1. tetragonal Cu4AgAl5 [P4/mmm], -1.2% uniaxial strain along [110]: r2SCAN density 6.021 g/cm³, mean distance to the nearest neighbour 2.597 Å
2. monoclinic SbGa3N4 [Cm]: r2SCAN density 5.157 g/cm³, mean distance to the nearest neighbour 1.880 Å, lattice constant a 11.23 Å, lattice constant b 3.224 Å, lattice constant c 7.490 Å, β of the conventional cell 113.2 °
3. CuPbF6 [P3]: r2SCAN density 5.798 g/cm³, mean distance to the nearest neighbour 1.993 Å, lattice constant a 5.152 Å, lattice constant c 14.38 Å
4. MnFe5Ga6 [Immm]: PBEsol (remark: not the ground state) density 8.502 g/cm³, mean distance to the nearest neighbour 2.561 Å, lattice constant a 3.702 Å, lattice constant b 7.158 Å, lattice constant c 11.09 Å, mean distance from the Fe site to its 8 nearest neighbours 2.571 Å
5. orthorhombic AgCd2AlS4 [Aem2]: HSE06 density 4.319 g/cm³, mean distance to the nearest neighbour 2.380 Å, lattice constant a 8.045 Å, lattice constant b 7.915 Å, lattice constant c 11.79 Å
6. orthorhombic VW3NiSi7 [Pmm2]: PBEsol density 7.879 g/cm³, mean distance to the nearest neighbour 2.436 Å, lattice constant a 3.491 Å, lattice constant b 7.369 Å, lattice constant c 7.027 Å, mean distance from the V site to its 8 nearest neighbours 2.466 Å
7. orthorhombic ScPtAuCu [Pmmm]: PBEsol density 13.36 g/cm³, mean distance to the nearest neighbour 2.763 Å, lattice constant a 3.895 Å, lattice constant b 3.920 Å, lattice constant c 4.074 Å, mean distance from the Au site to its 12 nearest neighbours 2.803 Å
8. trigonal ordered Zr0.75Ti0.25Sb [P-3m1]: r2SCAN density 6.946 g/cm³, mean distance to the nearest neighbour 2.859 Å, lattice constant a 4.083 Å, lattice constant c 26.78 Å
9. cubic Co8Fe4AlSi3 [Pm-3m], +1.5% biaxial strain in the (001) plane: PBEsol density 7.663 g/cm³, mean distance to the nearest neighbour 2.405 Å, shortest distance from Fe to its first shell of neighbours 2.388 Å, longest distance from Fe to its first shell of neighbours 2.436 Å, strain normal to the (001) plane -1.662 %
10. tetragonal Ca4V3O10 [I4/mmm]: r2SCAN density 4.090 g/cm³, mean distance to the nearest neighbour 2.026 Å, lattice constant a 3.772 Å, lattice constant c 27.01 Å, mean distance from the Ca site to its first shell of neighbours 2.629 Å
11. trigonal V2ZrS4Te2 [P-3m1]: r2SCAN+rVV10 density 4.718 g/cm³, mean distance to the nearest neighbour 2.511 Å, lattice constant a 3.565 Å, lattice constant c 18.44 Å, mean distance from the V site to its 3 nearest neighbours 2.352 Å
12. Al2SbAsS6Se2 [P1]: HSE06 density 3.102 g/cm³, mean distance to the nearest neighbour 2.254 Å, lattice constant a 6.158 Å, lattice constant b 6.272 Å, lattice constant c 8.377 Å, mean distance from the Al site to its 4 nearest neighbours 2.296 Å